DFT results

Task: estimate the r²SCAN result for the (110) surface plane of B2 CuSc.
Answer: WF 3.6 eV

Task: estimate the GGA-PBE result for the (0001) surface plane of CsPt2Ga intermetallic (No. 166).
Answer: WF 1.4 eV

Q: What does GGA-PBE give for the (010) surface plane of ScAsTe (No. 63)?
A: The WF is 5.7 eV.

Task: estimate the GGA-PBE result for the (211) surface plane of B2 AlRh.
Answer: WF 4.4 eV

Q: What does r²SCAN+rVV10 give for the (001) surface plane of Na2Y8Au9 intermetallic (No. 139)?
A: The WF is 2.7 eV.

Task: estimate the r²SCAN+rVV10 result for the (100) surface plane of NaCl-type ThSe.
Answer: WF 2.5 eV

Task: estimate the r²SCAN result for the (100) surface of B2 PdBe (Pm-3m).
Answer: WF 4.4 eV

Q: What does r²SCAN give for the (103) surface plane of lanthanum platinum germanide LaPtGe2 (No. 71)?
A: The WF is 3.6 eV.